Within rev-vdW-DF2, tricarbonyl(2,3-dimethylbutadiene)ruthenium adsorbed on bare β-Mo2N(001) (non-dissociative adsorption, θ = 0.69 nm⁻²) (remark: partly dissociated, with a bond stretched by over 18%; the surface is metastable, as it has a lower form) is found to have a shortest bond from adsorbate Ru to surface Mo of 2.63 Å.